Formula  Symmetry  System  Theory  Result
cubic CaCu₆O₈  Fm-3m, cubic  -  PBEsol+DMFT at 600 K, paramagnetic  mass renormalisation factor within DMFT 2.75; γ_DMFT per f.u. 54.2 mJ/(mol K²); largest equal-time local moment ⟨m_z²⟩^(1/2) from dynamical mean-field theory (DMFT) 0.87 μB; largest long-time local moment (z component, paramagnetic DMFT) 0.36 μB; calculated paramagnetic-phase band gap from dynamical mean-field theory 0.0 eV
trigonal ZnCr₂ZrSe₆  P-3m1, trigonal  -  r2SCAN+rVV10  ΔE_f -1.0 eV atom⁻¹
monoclinic Hg₂ZnTe₃  Cc, monoclinic  -  HSE06  calculated bandgap energy 0.7 eV
NiPdCl4  P2/m  (001) surface  r2SCAN+U  surface energy γ 0.0 J m-2
monoclinic MnAu₆Zn  Cm, monoclinic  -  r2SCAN  net magnetic moment μ 0.0 μ_B/atom
BiCu4O4  P4/nmm  -  r2SCAN+rVV10  calculated bandgap energy 0.0 eV
cubic Sc₃VCr₂CH  Fd-3m, cubic  -  r2SCAN  maximum magnetic moment on an individual atom 2.44 μB; saturation magnetization 0.43 T; modulus of the electron spin polarization P(E_F) 53 %
trigonal VCu₂Bi  P-3, trigonal  -  r2SCAN+rVV10  atomic volume 18 Å3/atom
monoclinic Hf₂V₂C₃  C2/m, monoclinic  -  PBEsol+DMFT at 600 K with a fixed double counting, paramagnetic  calculated paramagnetic-phase band gap from dynamical mean-field theory 0.0 eV; mass renormalisation factor within DMFT 1.16; γ_DMFT per f.u. 8.2 mJ/(mol K²); largest equal-time local moment ⟨m_z²⟩^(1/2) from dynamical mean-field theory (DMFT) 1.74 μB; largest long-time local moment (z component, paramagnetic DMFT) 0.14 μB
orthorhombic LaBiSnS₅  Pmc2₁, orthorhombic  -  r2SCAN+rVV10  atomic volume 22 Å3/atom
rhombohedral Mg₂Hf₃Ta₂N₈H₂  R-3m, rhombohedral  -  r2SCAN  ΔE_f -1.4 eV atom⁻¹
tetragonal Th₅Pt₄Cd  P4/m, tetragonal  -  r2SCAN  G 23 GPa; modulus of elasticity in tension 66 GPa
cubic TaCo₂Zn  Fm-3m, cubic  -  r2SCAN  density 11.76 g/cm³; E_hull (compound itself excluded from the hull) -84 meV per atom; atomisation energy per atom 4.94 eV atom⁻¹; total density of states (TDOS) at E_F 0.27 per eV per atom
triclinic MoCu₃  P-1, triclinic  -  r2SCAN  atomic volume 13 Å3/atom
Na2B6Se3  R-3c  -  r2SCAN  net magnetic moment μ 0.0 μ_B/atom
tetragonal Mn₆AlGe  P4/mmm, tetragonal  -  r2SCAN  atomic volume 13 Å3/atom